DFT results

With DFT-r2SCAN, we obtain for migration of Au atoms through the bulk iridium lattice (remark: this method missed its lab check) a migration barrier of the pair of substitutional Au and a vacancy on Ir sites of 2.63 eV.